DFT results

The reaction O-H* + Hf(MeCp)2Me(OMe) → O-Hf(MeCp)2Me* + MeOH (Hf(MeCp)2Me(OMe) = methoxo(methyl)bis(methylcyclopentadienyl)hafnium) at a full inhibitor layer of acetylacetone (enol) (bound by Hacac + OH* → C5H7O2* + H2O; 3.3 per nm²) on amorphous HfO2 surface bearing 6.7 OH groups per nm² (1.19 nm² cell, gas at 10 Pa) was studied in transition-state theory on HSE06-D3(BJ)//r2SCAN+rVV10 (remark: not checked against measurements; a higher saddle may lie on the way; a lower path may exist; a spectator ligand has slipped on or left its metal; a surface atom is drawn up, over an unknown barrier; an unconfirmed saddle; one patch of a glass that a learned potential made; with estimated vibrations), where its log10 of the net rate per site in s⁻¹, ignoring competing reactions (150 °C) equals -34.8, its log10 of the net rate per site in s⁻¹, ignoring competing reactions (250 °C) equals -29.0 and its log10 of the net rate per site in s⁻¹, ignoring competing reactions (350 °C) equals -25.0. The reaction [C4H10O3P]* + Mo(CO)6 → [C4H10O3P]Mo(CO)5* + CO at a full inhibitor layer of butylphosphonic acid (bound by BuPO3H2 + OH* → PC4H10O3* + H2O; 3.4 per nm²), less one molecule per cell, on amorphous SiO2 surface bearing 4.1 OH groups per nm² (1.45 nm² cell, gas at 10 Pa) was studied in transition-state theory on ωB97M-V//r2SCAN+rVV10 (remark: not checked against measurements; an unconfirmed saddle; one patch of a glass that a learned potential made; the separated products may be too high; the slab has a lower form; with estimated vibrations), where its log10 of the net rate per site in s⁻¹, ignoring competing reactions (150 °C) equals -5.8, its log10 of the net rate per site in s⁻¹, ignoring competing reactions (250 °C) equals -4.7 and its log10 of the net rate per site in s⁻¹, ignoring competing reactions (350 °C) equals -3.9. The reaction C6H4N3* + H2 → benzotriazole + H* at a full inhibitor layer of benzotriazole (bound by benzotriazole → C6H4N3* + ½ H2; 4.7 per nm²) on clean Cu(111) (1.48 nm² cell, gas at 10 Pa) was studied in transition-state theory on optB88-vdW//r2SCAN+rVV10 (remark: r2SCAN+rVV10 missed its lab check on layers' densities and losses; other bonds change too), where its log10 of the net rate per site in s⁻¹, ignoring competing reactions (150 °C) equals -5.9, its log10 of the net rate per site in s⁻¹, ignoring competing reactions (250 °C) equals -3.7, its log10 of the net rate per site in s⁻¹, ignoring competing reactions (350 °C) equals -2.6 and its log10 of the net rate per site in s⁻¹, ignoring competing reactions (450 °C) equals -1.9. The reaction HfCl4 → HfCl3* + Cl* at a full inhibitor layer of bis(dimethylamino)dimethylsilane (bound by SiMe2(NMe2)2 → SiC4H12N* + C2H6N*; 1.1 per nm²) on bare TiN(100) (1.78 nm² cell, gas at 10 Pa) was studied in transition-state theory on r2SCAN+rVV10 (remark: not checked against measurements; includes a rearrangement of the surface; its electronic state is in doubt; other bonds change too; the product can fall back, so it assumes a further step that takes 1 s; with estimated vibrations), where its log10 of the net rate per site in s⁻¹, ignoring competing reactions (150 °C) equals -4.3, its log10 of the net rate per site in s⁻¹, ignoring competing reactions (250 °C) equals -3.3 and its log10 of the net rate per site in s⁻¹, ignoring competing reactions (350 °C) equals -2.6. The reaction N-H* + SiH3Cl → N-SiH2Cl* + H2 on amorphous Si3N4 with 4.3 NH2 and 4.3 NH per nm² (1.16 nm² cell, gas at 10 Pa) was studied in transition-state theory on r2SCAN+rVV10 (remark: this method missed its lab check on sticking probabilities; its edge-sharing tetrahedra may be unusually reactive; one patch of a glass that a learned potential made; other bonds change too; the slab has a lower form; with estimated vibrations), where its log10 of the net rate per site in s⁻¹, ignoring competing reactions (150 °C) equals -8.0, its log10 of the net rate per site in s⁻¹, ignoring competing reactions (250 °C) equals -6.4, its log10 of the net rate per site in s⁻¹, ignoring competing reactions (350 °C) equals -5.4 and its log10 of the net rate per site in s⁻¹, ignoring competing reactions (450 °C) equals -4.6. Within transition-state theory on optB88-vdW//r2SCAN+rVV10, the reaction HfCp(NMe2)3 → Hf(C5H5)(NMe2)2* + NMe2* (HfCp(NMe2)3 = (cyclopentadienyl)tris(dimethylamido)hafnium) at a full inhibitor layer of butanethiol (bound by BuSH → C4H9S* + ½ H2; 5.7 per nm²), less one molecule per cell, on clean Ru(0001) (1.57 nm² cell, gas at 10 Pa) (remark: not checked against measurements; from a constrained structure, not a true saddle; the final products' energy is unknown; with estimated vibrations) is found to have a log10 of the net rate per site in s⁻¹, ignoring competing reactions (150 °C) of -56.9, a log10 of the net rate per site in s⁻¹, ignoring competing reactions (250 °C) of -47.3 and a log10 of the net rate per site in s⁻¹, ignoring competing reactions (350 °C) of -40.8. The reaction Si-H* + RuCp2 → Si-Ru(C5H5)* + CpH (RuCp2 = bis(cyclopentadienyl)ruthenium) on 2×1-reconstructed Si(100) with both atoms of each dimer terminated by one H apiece (1.18 nm² cell, gas at 10 Pa) was studied in transition-state theory on rev-vdW-DF2//r2SCAN+rVV10 (remark: this method missed its lab check on sticking probabilities), where its log10 of the net rate per site in s⁻¹, ignoring competing reactions (150 °C) equals -15.2, its log10 of the net rate per site in s⁻¹, ignoring competing reactions (250 °C) equals -11.6, its log10 of the net rate per site in s⁻¹, ignoring competing reactions (350 °C) equals -9.6 and its log10 of the net rate per site in s⁻¹, ignoring competing reactions (450 °C) equals -8.1. The reaction SiMe3Cl → SiMe3* + Cl* (SiMe3Cl = chlorotrimethylsilane) on clean W(110) (1.13 nm² cell, gas at 10 Pa) was studied in transition-state theory on r2SCAN+rVV10 (remark: this method missed its lab check on sticking probabilities), where its log10 of the net rate per site in s⁻¹, ignoring competing reactions (150 °C) equals 3.3, its log10 of the net rate per site in s⁻¹, ignoring competing reactions (250 °C) equals 2.7, its log10 of the net rate per site in s⁻¹, ignoring competing reactions (350 °C) equals 2.3 and its log10 of the net rate per site in s⁻¹, ignoring competing reactions (450 °C) equals 2.1. The reaction [C4H9O3P]H* + Ru(EtCp)2 → [C4H9O3P]Ru(EtCp)* + EtCpH (Ru(EtCp)2 = bis(ethylcyclopentadienyl)ruthenium) at a full inhibitor layer of butylphosphonic acid (bound by BuPO3H2 + OH* → PC4H10O3* + H2O; 5.4 per nm²), less one molecule per cell, on amorphous Al2O3 surface bearing 7.2 OH groups per nm² (1.11 nm² cell, gas at 10 Pa) was studied in transition-state theory on rev-vdW-DF2//r2SCAN+rVV10 (remark: not checked against measurements; one patch of a glass that a learned potential made; the reference layer relaxed to a lower form; the slab has a lower form; with estimated vibrations), where its log10 of the net rate per site in s⁻¹, ignoring competing reactions (150 °C) equals -21.3, its log10 of the net rate per site in s⁻¹, ignoring competing reactions (250 °C) equals -17.7 and its log10 of the net rate per site in s⁻¹, ignoring competing reactions (350 °C) equals -15.2. The reaction Mo(PhEt)2 → C16H19Mo* + H* (by C-H scission; Mo(PhEt)2 = bis(ethylbenzene)molybdenum) at a full inhibitor layer of 3-hexyne (bound by hexyne → C6H9* + ½ H2; 3.3 per nm²) on clean Mo(110) (1.54 nm² cell, gas at 10 Pa) was studied in transition-state theory on rev-vdW-DF2//r2SCAN+rVV10 (remark: not checked against measurements; a structure isn't fully relaxed; assumes that the H is carried off; with estimated vibrations), where its log10 of the net rate per site in s⁻¹, ignoring competing reactions (150 °C) equals -16.9, its log10 of the net rate per site in s⁻¹, ignoring competing reactions (250 °C) equals -14.1 and its log10 of the net rate per site in s⁻¹, ignoring competing reactions (350 °C) equals -12.1. The reaction Hf(NMe2)4 → Hf(NMe2)3* + NMe2* (Hf(NMe2)4 = tetrakis(dimethylamido)hafnium) at a full inhibitor layer of (dimethylamino)trimethylsilane (bound by SiMe3(NMe2) → SiC5H14N* + ½ H2; 2.0 per nm²), less one molecule per cell, on clean Co(0001) (1.47 nm² cell, gas at 10 Pa) was studied in transition-state theory on rev-vdW-DF2//r2SCAN+rVV10 (remark: not checked against measurements; an unconfirmed saddle; the inhibitors move aside, over an unknown barrier; the product can fall back, so it assumes a further step that takes 1 s; with estimated vibrations), where its log10 of the net rate per site in s⁻¹, ignoring competing reactions (150 °C) equals -1.1, its log10 of the net rate per site in s⁻¹, ignoring competing reactions (250 °C) equals -4.4 and its log10 of the net rate per site in s⁻¹, ignoring competing reactions (350 °C) equals -6.6. Within transition-state theory on r2SCAN+rVV10, the reaction [C6H6N]* + Ru(tmm)(CO)3 → [C6H6N]Ru(tmm)(CO)2* + CO (Ru(tmm)(CO)3 = tricarbonyl(trimethylenemethane)ruthenium) at a full inhibitor layer of aniline (bound by aniline + OH* → C6H6N* + H2O; 2.7 per nm²) on amorphous TiO2 surface bearing 4.1 OH groups per nm² (1.46 nm² cell, gas at 10 Pa) (remark: not checked against measurements; an unconfirmed saddle; one patch of a glass that a learned potential made; the separated products may be too high; with estimated vibrations) is found to have a log10 of the net rate per site in s⁻¹, ignoring competing reactions (150 °C) of -14.3, a log10 of the net rate per site in s⁻¹, ignoring competing reactions (250 °C) of -11.8 and a log10 of the net rate per site in s⁻¹, ignoring competing reactions (350 °C) of -10.1. Within transition-state theory on rev-vdW-DF2//r2SCAN+rVV10, the reaction [C2H3O2]* + Hf(NMe2)4 → NMe2* + [C2H3O2]Hf(NMe2)3* (Hf(NMe2)4 = tetrakis(dimethylamido)hafnium) at a full inhibitor layer of acetic acid (bound by AcOH → C2H3O2* + H*; 3.2 per nm²), less one molecule per cell, on pristine C54-TiSi2(001) (1.57 nm² cell, gas at 10 Pa) (remark: not checked against measurements; an unconfirmed saddle; the product can fall back, so it assumes a further step that takes 1 s; the slab has a lower form; with estimated vibrations) is found to have a log10 of the net rate per site in s⁻¹, ignoring competing reactions (150 °C) of -8.0, a log10 of the net rate per site in s⁻¹, ignoring competing reactions (250 °C) of -10.0 and a log10 of the net rate per site in s⁻¹, ignoring competing reactions (350 °C) of -11.4. The reaction C3H9OSi* + H* → C3H10OSi at a full inhibitor layer of (dimethylamino)trimethylsilane (bound by SiMe3(NMe2) + H* → SiC3H9* + C2H7N; 2.7 per nm²) on amorphous MoO3, OH coverage 4.1 nm⁻² (native MoOx model) (1.46 nm² cell) was studied in transition-state theory on optB88-vdW//r2SCAN+rVV10 (remark: r2SCAN+rVV10 missed its lab check on layers' densities and losses; an approximate top, which may be no true saddle; one patch of a glass that a learned potential made; the loss may only thin the layer; with estimated vibrations), where its log10 of the net rate per site in s⁻¹, ignoring competing reactions (150 °C) equals 1.0, its log10 of the net rate per site in s⁻¹, ignoring competing reactions (250 °C) equals 3.3, its log10 of the net rate per site in s⁻¹, ignoring competing reactions (350 °C) equals 5.0 and its log10 of the net rate per site in s⁻¹, ignoring competing reactions (450 °C) equals 6.2. Within transition-state theory on HSE06-D3(BJ)//r2SCAN+rVV10, the reaction Ru(tmm)(CO)3 → Ru(tmm)(CO)2* + CO (Ru(tmm)(CO)3 = tricarbonyl(trimethylenemethane)ruthenium) at a full inhibitor layer of trimethoxy(propyl)silane (bound by Si(nPr)(OMe)3 + H* → SiC5H13O2* + CH4O; 2.3 per nm²) on m-ZrO2(-111) hydroxylated with 4.5 bridging OH nm⁻² (1.33 nm² cell, gas at 10 Pa) (remark: not checked against measurements; from a constrained structure, not a true saddle; the final products' energy is unknown; with estimated vibrations) is found to have a log10 of the net rate per site in s⁻¹, ignoring competing reactions (150 °C) of -61.7, a log10 of the net rate per site in s⁻¹, ignoring competing reactions (250 °C) of -50.1 and a log10 of the net rate per site in s⁻¹, ignoring competing reactions (350 °C) of -42.1. Within transition-state theory on r2SCAN+rVV10, the reaction Si-H* + BCl3 → Si-Cl* + BHCl2 on H/Si0.5Ge0.5(100)-(2×1) (two H per dimer, one on each atom) (1.22 nm² cell, gas at 10 Pa) (remark: this method missed its lab check on sticking probabilities; one random arrangement of the alloy; with estimated vibrations) is found to have a log10 of the net rate per site in s⁻¹, ignoring competing reactions (150 °C) of -4.5, a log10 of the net rate per site in s⁻¹, ignoring competing reactions (250 °C) of -3.5, a log10 of the net rate per site in s⁻¹, ignoring competing reactions (350 °C) of -2.9 and a log10 of the net rate per site in s⁻¹, ignoring competing reactions (450 °C) of -2.4. Within transition-state theory on rev-vdW-DF2//r2SCAN+rVV10, the reaction MoOF4 → MoOF3* + F* on amorphous Ta2O5 with 4.7 OH per nm² (1.27 nm² cell, gas at 10 Pa) (remark: this method missed its lab check on sticking probabilities; includes a surface proton's move; one patch of a glass that a learned potential made; the product can fall back, so it assumes a further step that takes 1 s; the slab has a lower form; with estimated vibrations) is found to have a log10 of the net rate per site in s⁻¹, ignoring competing reactions (150 °C) of -6.3, a log10 of the net rate per site in s⁻¹, ignoring competing reactions (250 °C) of -5.3, a log10 of the net rate per site in s⁻¹, ignoring competing reactions (350 °C) of -6.3 and a log10 of the net rate per site in s⁻¹, ignoring competing reactions (450 °C) of -7.3. The reaction HfI4 → HfI3* + I* (with one of the surface's OH pulled off it and onto the Hf in the product's settled form) on OH-covered Cu2O(100) (5.6 bridging OH per nm²), a model for native Cu oxide (1.43 nm² cell, gas at 10 Pa) was studied in transition-state theory on optB88-vdW//r2SCAN+rVV10 (remark: r2SCAN+rVV10 missed its lab check on sticking probabilities; a lower path may exist; includes a rearrangement of the surface; the saddle covers only part of the step), where its log10 of the net rate per site in s⁻¹, ignoring competing reactions (150 °C) equals 4.0, its log10 of the net rate per site in s⁻¹, ignoring competing reactions (250 °C) equals 3.9, its log10 of the net rate per site in s⁻¹, ignoring competing reactions (350 °C) equals 3.9 and its log10 of the net rate per site in s⁻¹, ignoring competing reactions (450 °C) equals 3.1.